Calculated properties

Task: estimate the HISS result for MgHg2SSe2 [Cmc21].
Answer: volume 26.6 Å³/atom

Q: What does r2SCAN+D3(BJ)-ATM give for ordered In0.25Al0.75P0.25As0.75 [Pmm2, no. 25] (at p = 4 GPa)?
A: The calculated band gap is 1.51 eV.

Q: What does HSE give for the hafnium copper germanide HfCuGe [P63mc, no. 186] (fixed HfCuSn cell)?
A: The density of states within about 0.2 eV of the Fermi level is 0.228 states/eV per atom.

Task: estimate the HSE result for the strontium platinum copper phosphide Sr2PtCuP2 [Amm2, no. 38].
Answer: volume 21.4 Å³/atom

Task: estimate the r²SCAN result for the platinum iridium silicide PtIrSi [F-43m, no. 216].
Answer: formation energy -0.74 eV/atom

Q: What does r2SCAN+rVV10 give for Pt7Ni intermetallic [Fm-3m, no. 225] (+2% (001) biaxial strain) (remark: doubtful)?
A: The net magnetic moment is 0.39 μB/atom.

Q: What does r²SCAN give for Ca2Cu2In [Immm]?
A: The bulk modulus is 52 GPa.

Q: What does GGA-PBEsol give for Heusler MnCo2Si [Fm-3m] (+1% biaxial strain in the (001) plane, other dimensions held)?
A: The lowest optical phonon at the zone centre (negative if imaginary) is 252.0 cm⁻¹.

Q: What does r²SCAN give for the cobalt palladium germanide CoPdGe4 [R-3m, no. 166]?
A: The lattice constant a is 4.039 Å, the lattice constant c is 20.75 Å, the density is 7.746 g/cm³, the mean distance to the nearest neighbour is 2.443 Å, the shortest distance from Co to its first shell of neighbours is 2.390 Å and the longest distance from Co to its first shell of neighbours is 2.461 Å.

Task: estimate the r2SCAN+D3(BJ) result for PO2 [C2, no. 5].
Answer: density 2.203 g/cm³, mean distance to the nearest neighbour 1.573 Å, lattice constant a 10.62 Å, lattice constant b 4.211 Å, lattice constant c 9.587 Å and β of the conventional cell 117.6 °
Measurements on PO2 (phase not stated) find a density of 2.54 g/cm³ (294 K, orthorhombic).

Task: estimate the LDA result for Zn3Cd3SeTe5 [P3m1, no. 156] (remark: doubtful: the gap is so narrow that the bands may be inverted).
Answer: hole mass (harmonic mean over directions) 0.154 m_e

Task: estimate the SevenNet-l3i5 (machine-learned potential) result for LiAlSnS4 [I-4].
Answer: lowest optical phonon at the zone centre (negative if imaginary) 97.81 cm⁻¹